Computed values

Within r²SCAN + T-matrix and Boltzmann transport, Y on Si's site in 3C-SiC in F-43m (charge -1, no free-carrier scattering, 1e20 defects/cm³) (remark: this method missed its lab check on dopants that give free carriers; the defect's scattering is probably a little low; may not be converged in the phonon mesh) is found to have a lattice thermal conductivity (T = 300 K, boundary mean free path Λb = 20 nm) of 30.0 W/(m·K), a lattice thermal conductivity (T = 300 K, boundary mean free path Λb = 100 nm) of 64.4 W/(m·K) and a lattice thermal conductivity (T = 300 K, boundary mean free path Λb = 1000 nm) of 99.6 W/(m·K).